[LAK on r2SCAN geometries] low-density amorphous structure of InGaZnO4 at 5.53 grams per cubic centimetre, O atom (bonded to 1 In, 1 Ga and 2 Zn; 2.57 Å from the defect) at an O vacancy (charge 0; the missing O was bonded to 3 In and 1 Zn; nearest metals In at 1.7 Å, Zn at 2.0 Å, In at 2.5 Å, In at 2.9 Å and In at 2.9 Å) (remark: such values missed their lab check; a learned potential made the glass): nuclear quadrupole coupling constant C_Q of ¹⁷O = -2.87 MHz